Simulation summary

We ran r²SCAN+rVV10 on the reaction [CH3S]* + MoO2Cl2 → Cl* + [CH3S]MoO2Cl at a full inhibitor layer of methanethiol (bound by MeSH → CH3S* + ½ H2; 7.8 per nm²) on clean Mo(110) (1.54 nm² periodic slab model) (remark: an unconfirmed saddle) and found that its reacting Mo···S separation at the transition state is 2.36 Å, its smaller reactive Mo-Cl separation at the transition state is 2.69 Å and its longer forming-or-breaking Mo-Cl distance at the TS is 2.95 Å. We ran r²SCAN+rVV10 on the reaction [CH3S]* + Mo(CO)6 → [CH3S]Mo(CO)5* + CO at a full inhibitor layer of methanethiol (bound by MeSH + OH* → CH3S* + H2O; 4.5 per nm²), less one molecule per cell, on amorphous Al2O3 with 7.2 OH/nm² (1.11 nm² periodic slab model) (remark: an unconfirmed saddle; one patch of a glass that a learned potential made; the slab has a lower form) and found that its reacting Mo···S separation at the transition state is 3.15 Å and its reacting Mo···C separation at the transition state is 2.73 Å.